First-principles data

Formula, Space group, Theory, Result
Sn2PtFeTa2, No. 160, r²SCAN, atomic volume 19 Å³/atom
AuRbAs2, No. 12, r²SCAN+rVV10, crystallographic density D_x 6.47 g/cc; energy above the convex hull of competing phases 49 meV atom⁻¹; energy of cohesion 3.02 eV/atom
Co2FeB, No. 82, GGA-PBE, site magnetic moment (max.) 2.28 μB; net magnetization 1.37 T; magnitude of the spin polarisation P at the Fermi energy 43 %; magnetic energy difference ΔE = E_other − E_FM (lowest-energy other order) 82 meV per magnetic atom
AgTl2AsS4, No. 70, r²SCAN+rVV10, net magnetic moment μ 0.0 μ_B/atom
Rb2KCdCl5, Pmm2, r²SCAN+rVV10, calculated band gap 3.7 eV
Cu2O5P, No. 12, r²SCAN, crystallographic density D_x 4.29 g/cc; energy above the convex hull of competing phases 51 meV atom⁻¹; energy of cohesion 4.57 eV/atom
AlCrO4H2, No. 26, GGA-PBE, site magnetic moment (max.) 2.32 μB; net magnetization 0.00 T; magnetic energy difference ΔE = E_other − E_FM (lowest-energy other order) -49 meV per magnetic atom
ZnCu3Ni5Mn, No. 8, r²SCAN, calculated band gap 0.0 eV
hexagonal triuranium octoxide, -, r²SCAN+rVV10, bulk modulus 187 GPa
Mo2VRbO8, No. 164, r²SCAN+U, ΔE_f -2.2 eV/atom
AlLiK2P2, No. 72, HSEsol, ΔE_f -0.7 eV/atom
Pt5Sc2NpLu2, No. 63, r²SCAN, ΔE_f -1.3 eV/atom